First-principles data

Task: estimate the r2SCAN+rVV10 result for trigonal CsNaSnBr6 (P312, no. 149).
Answer: centre of gravity of the occupied Br 4p states with respect to the top of the valence band -0.97 eV

Task: estimate the r2SCAN result for Sr8MgAu2 (C2/m) (remark: elastically unstable).
Answer: density 4.09 g/cm^3

Q: What does r2SCAN give for tetragonal Mn2Pd5Cu (I4/mmm, no. 139)?
A: The magnetic moment is 1.16 μB/atom.

Q: What does r2SCAN give for tetragonal Y2PdPt4Si3 (P-4m2, no. 115)?
A: The spectral width of the indefinite-permittivity range is 0.00 eV and the average interband contribution to Im(ε) in the 800–2500 nm range is 34.